First-principles data

Compound	Symmetry	Functional	Volume [Å³ per atom]
Sr2PaNpO6	P21/c, no. 14	r²SCAN+U	16.3